We ran r2SCAN on La2YMgFe (space group P4/mmm) and found that its bulk modulus K is 41 GPa.

We ran r2SCAN on V$_2$NaK$_3$O$_7$ (space group C2/m, no. 12) and found that its bulk modulus K is 39 GPa.

We ran r²SCAN+rVV10 on Sn$_2$KI$_5$ (space group I4/mcm, no. 140) and found that its bulk modulus K is 14 GPa.

We ran r2SCAN on ZnMg$_2$Ca$_5$ (space group Pbam, no. 55) and found that its bulk modulus K is 24 GPa.